1. theta-Al2O3 [#12], oxygen vacancy, 3-coordinate O site, mean O–Al bond length 1.83 Å, spin-only moments 0 μB (charge +2) and 1 μB (charge +1): DFT-HSE06 (remark: one charge is never the lowest (negative U); one vibration describes it poorly; such barriers missed their lab check, and real ones can be far lower) E_b (Marcus), electron capture, q = +2 0.04 eV, height of the crossing point above the initial-state minimum in the configuration coordinate diagram, hole capture at q = +1 0.32 eV, Marcus barrier height for hole trapping at the defect with charge +1 0.17 eV
2. rutile GeO2, germanium-site cobalt, net magnetization 1 μB (q = 0), 0 μB (q = -1): DFT-HSE06 generalized coordinate change ΔQ, charge states 0/-1 0.86 amu^½ Å, max. atomic displacement, 0/-1 0.05 Å
3. O vacancy defect near the polar-face SiO2/4H-SiC interface, model no. 3, 0.6 Å into the amorphous SiO2 from interface 2, the C face, (000-1), of 4H-SiC against SiO2, at a site bonded to 1 C + 1 Si: DFT-HSE06 (remark: one site in one model; shallow levels aren't counted) equilibrium defect charge for any Fermi-level position in the band gap of 4H-SiC 0.00 e
4. MgF2(110), reaction Mg* + 2 F* + 2 Zn(C2H5)2(g) → Mg vacancy + Mg(C2H5)2(g) + 2 ZnF(C2H5)(g) at a top Mg atom (originally bonded to 5 F), 1.58 nm² cell: ωB97M-V//r2SCAN+rVV10 (remark: r2SCAN+rVV10 missed its lab check on which materials etch) overall reaction energy, normalized per atom removed 7.90 eV